Calculated properties

formula; space group; system; theory; remark; result
4H-SiC; P63mc; interstitial Au; r²SCAN with HSE06 band edges; a lower state may be missing; lower limit of the stable charge states -1 e
missing oxygen atom in a low-density amorphous InGaZnO4 network of 5.53 g/cm³; -; 168-atom sample no. 3; r²SCAN + transition-state theory; "a learned potential made the glass; not checked against measurements; corrected for the glass's own relaxation"; "activation energy for defect diffusion (charge +2, 100–400 °C) 1.23 eV; log10 of the diffusion prefactor in cm²/s (charge +2, 100 to 400 °C) -2.0"
second intermediate in the aqueous cleavage of the Si-O bond of SiF3-OB(OH)2 (a cluster model of borosilicate glass) by water (helped by H3PO4); -; "3 further explicit waters, etchant at 1 mol/L, associative path; at this point: adduct"; B3LYP-D4/C-PCM; -; internuclear distance of the scissile Si–O bond to the leaving group 1.661 Å
NbAl3; I4/mmm; (213) surface, outer planes as cut: Nb/Al/Al/Al at depths of 0.0/0.4/0.7/1.1 Å, axes: 3.8 × 3.8 × 8.6 Å; r²SCAN+rVV10//rev-vdW-DF2; not checked against measurements; vacuum work function 3.88 eV
breaking of the germanium-hydrogen bond in GeH(SiH3)F-H (a molecular model of SiGe) by the F⁻ ion in water; -; 3 further explicit waters, etchant at 1 mol/L, associative path; DLPNO-CCSD(T)/CBS//B3LYP-D4 plus ωB97M-V/SMD solvation; this method missed its lab check; "free energy of the pre-reaction complex with respect to the isolated reactants at 25 °C 35.5 kJ mol⁻¹; G_rel of the 1st TS (Ge–O formation with 2-fold H transfer, 25 °C, separated reactants as reference) 79.0 kJ mol⁻¹; G_rel of the intermediate (adduct, 25 °C, separated reactants as reference) 44.7 kJ mol⁻¹; Gibbs energy of the second transition state relative to the separated reactants (Ge-F forms, Ge-H breaks and 2 H transfers, 25 °C) 164.3 kJ/mol; Gibbs energy ΔG of the post-reactive complex relative to the reactants at infinite separation (25 °C) 7.4 kJ mol⁻¹"
the gas-phase dissociative ionization e⁻ + WEtF5 → WEtF4⁺ + F + 2 e⁻; -; -; r²SCAN-D4//ωB97X-D3(BJ); not checked against measurements; thermodynamic threshold energy at 0 K 12.51 eV
bare, distorted (100) surface of cubic TaN; -; "surface Ta atom (bonded to 5 N, and to Si of the adsorbate; 0.6 Å below the adsorbate-free surface's top heavy atom) beside reacted SiH2I2 (split into H2ISi (on Ta) and I (on Ta)), coverage 0.65 per nm²"; r²SCAN+rVV10; "the thin slab distorts; the surface is metastable, as it has a lower form; other products may be lower"; "minimum bond distance r_min(Ta–N) 2.16 Å; longest Ta–N bond length 2.30 Å; Ta–Si(ads) bond length 2.64 Å"
gas-phase dissociation SiH(NMe2)2⁺ → SiH(NMe2)⁺ + NMe2; -; -; ωB97M-V//ωB97X-D3(BJ); not checked against measurements; D(0 K) 4.84 eV
gas-phase dissociative electron attachment e⁻ + CMe4 → tBu⁻ + CH3; -; parent molecule: neopentane; PBE0-D3(BJ)//ωB97X-D3(BJ); not checked against measurements; thermodynamic threshold energy at 0 K 3.71 eV
layered hexagonal (held flat) AlN with B on 16.7% of the cation sites; -; clamped to the wurtzite phase's (0001) plane at -1% biaxial strain, one quasi-random Al40B8N48 cell; r²SCAN+rVV10; -; "volume per cation site 18.98 Å³; c/a 1.643; mean in-plane stress (tensile positive) -21.5 GPa"
wurtzite AlN with Cr on 16.7% of the cation sites; -; stress-free, one quasi-random Al40Cr8N48 cell, single domain; r2SCAN; "not checked against measurements; the gap is narrow, which makes responses unsure"; "elastic constant C11 323 GPa; elastic constant C12 189 GPa; elastic constant C13 132 GPa; elastic constant C33 288 GPa; elastic constant C44 108 GPa"
O interstitial in amorphous Ga-Zn-O (Ga:Zn = 1:5); -; at a site where it rests at charge 0 as a peroxide ion, with O bonded to Zn at 1.97 Å, Zn at 2.26 Å, Zn at 2.31 Å, Zn at 2.35 Å, and O bonded to Zn at 2.01 Å, Zn at 2.16 Å; HSE06; "a learned potential made the glass; not checked against measurements, and a related check on crystals missed; one site in one model"; E(0/2-) - E_VBM 1.51 eV
unsupported 6-cation-layer (001) slab cleaved from ferroelectric o-ZrO2 (Pca21); -; polar axis c, with 1 H2O taken up on each face per 27 Å² cell, faces named by its polarization as cut; r²SCAN+rVV10; "not checked against measurements; the film left that phase as it relaxed, and what it became depends on the search"; "interlayer relaxation between cation layers 1 and 2 relative to the bulk (numbered from the positive polar surface) 2.3 %; interlayer relaxation between cation layers 2 and 3 relative to the bulk (numbered from the positive polar surface) 4.2 %; interlayer relaxation between cation layers 3 and 4 relative to the bulk (numbered from the positive polar surface) 4.1 %; interlayer relaxation between cation layers 4 and 5 relative to the bulk (numbered from the positive polar surface) 4.0 %; interlayer relaxation between cation layers 5 and 6 relative to the bulk (numbered from the positive polar surface) 2.8 %"
wurtzite-type Al0.75Sc0.25N containing O at 6.25% of anion sites and charge-balancing cation vacancies at 2.08% of cation sites; -; stress-free, one quasi-random Al35Sc12N45O3 cell; r²SCAN+rVV10; -; "volume per cation site 22.46 Å³; c/a 1.552; ⟨u⟩ 0.3931"
a-SiO2 (4.1 OH/nm²); -; "reaction O-[C3H9Si]* + Si2Cl6 → O-Si(SiCl3)Cl2* + [C3H9Si]Cl at a full inhibitor layer of (dimethylamino)trimethylsilane (bound by SiMe3(NMe2) + H* → SiC3H9* + C2H7N; 2.8 per nm²), 1.45 nm² cell, gas at 10 Pa"; transition-state theory on ωB97M-V//r²SCAN+rVV10; "not checked against measurements; an unconfirmed saddle; one patch of a glass that a learned potential made; the slab has a lower form; with estimated vibrations"; "Arrhenius activation energy of the reaction from the adsorbed state at 400 °C 1.93 eV; log10 of the rate constant from the adsorbed state in s⁻¹ at 400 °C -2.9; log10(k_−1/s⁻¹) for the reverse step at 400 °C -0.9; log10 of the reactive sticking probability at 400 °C -16.4"
2H polytype of MoSe2 (P63/mmc) with tantalum replacing 12.5% of the molybdenum (2.0×10²¹ dopant atoms per cm³); -; bulk layered crystal, periodic array of neutral dopants, at the undoped r2SCAN+rVV10 lattice, no spin-orbit coupling; TASK on r²SCAN+rVV10 geometries; not checked against measurements; number of valence-band holes per acceptor 1
oxidation of the Si–Ge bond in the SiGe cluster model SiH2(OH)-GeH3 by HO2⁻ in water; -; 3 further explicit waters, etchant at 1 mol/L, multistep oxidation; DLPNO-CCSD(T)/CBS//B3LYP-D4 plus ωB97M-V/SMD solvation; this method missed its lab check; "free energy of the pre-reaction complex with respect to the isolated reactants at 25 °C -14.2 kJ mol⁻¹; ΔG_TS1 relative to the sum of the isolated reactants (Si–O bond making, T = 25 °C) 24.4 kJ mol⁻¹; G_rel of the intermediate (adduct, 25 °C, separated reactants as reference) -3.2 kJ mol⁻¹; ΔG‡ of TS2 measured from the separated reactants at 25 °C (Ge–O formation with Si–Ge and O–O scission and H transfer) 6.0 kJ mol⁻¹; Gibbs energy ΔG of the post-reactive complex relative to the reactants at infinite separation (25 °C) -463.7 kJ mol⁻¹"
the gas-phase dissociation TaCl5(NCMe) → TaCl4(NCMe) + Cl; -; NCMe: acetonitrile; PBE0-D3(BJ)//ωB97X-D3(BJ); not checked against measurements; energy required to break the bond at T = 0 K 3.57 eV
gaseous Ga(OAc); -; -; PBE0-D3(BJ); -; "magnitude of the dipole moment 0.58 D; HOMO eigenvalue -6.96 eV; computed E_LUMO − E_HOMO 5.50 eV; ZPE 132.5 kJ mol⁻¹; entropy at 298 K and standard pressure 336 J/(mol K); harmonic IR peak position of the most intense band 1516 cm⁻¹"
interstitial H in amorphous In-Ga-Zn-O with an In:Ga:Zn atomic ratio of 1:4:1; -; charge -1, with H bonded to Ga at 1.58 Å, and 2.51 Å from the nearest O; r2SCAN; "a learned potential made the glass; this method's wavenumbers just missed their lab check"; "ω_max of H (harmonic) 1760 cm⁻¹; net Bader charge of H -0.44 e"
atomic Mo adsorbed on Mo(111); -; -; rev-vdW-DF2; this method missed its lab check; formation energy referenced to solid Mo 0.21 eV
Cl-covered Si(001)-2×1, with one Ge atom just under the site; -; "reaction GeH4(g) + Cl* → H* + GeH3Cl(g) (exchange with a surface group; the two bonds swap partners) at a surface Si atom, 2.36 nm² cell"; RPBE//r²SCAN+rVV10; not checked against measurements; "adsorption energy before reaction, E(adsorbed) − E(separated) 0.12 eV; overall reaction energy, from separated reactants to separated products 0.05 eV; reaction energy from separated reactants to adsorbed products, before desorption 1.05 eV; desorption energy of the gas-phase product -1.00 eV"
amorphous In-Ga-Zn oxide (In:Ga:Zn = 3:2:1); -; "O atom (bonded to 1 In, 1 Ga and 1 Zn; to 2 In, 1 Ga and 1 Zn without the defect; 2.34 Å from the defect) at an O vacancy holding one H (charge +1; as H on metal; the missing O was bonded to 3 In and 1 Ga; nearest metals Ga at 2.1 Å, In at 2.2 Å, In at 2.3 Å, In at 2.6 Å and Zn at 3.6 Å)"; LAK on r²SCAN geometries; "such values missed their lab check; a learned potential made the glass"; NQCC C_Q for ¹⁷O 5.33 MHz
bare Cu(111) surface relative to amorphous SiO2 with 4.1 OH nm⁻²; -; "initial uptake of tetraisopropoxohafnium after the inhibitor butanethiol (100 Pa; a full layer wherever it stays), precursor at 10 Pa"; transition-state theory on r²SCAN+rVV10 (no better than guessing on published processes); "this method missed its lab check on sticking probabilities; first steps on ideal surfaces, not a film's selectivity; one patch of a glass that a learned potential made; the limits are for a further step that takes 1 s or no time; the slab has a lower form; this approach missed its lab check on selectivity; uptake on Cu(111) is rough"; "lower estimate of log10 of the relative uptake rate, Cu(111) vs. SiO2, at T = 150 °C -43.6; lower estimate of log10 of the relative uptake rate, Cu(111) vs. SiO2, at T = 250 °C -36.8; log10(uptake rate on Cu(111) / uptake rate on SiO2) at 150 °C, upper limit -38.9; log10(uptake rate on Cu(111) / uptake rate on SiO2) at 250 °C, upper limit -33.0"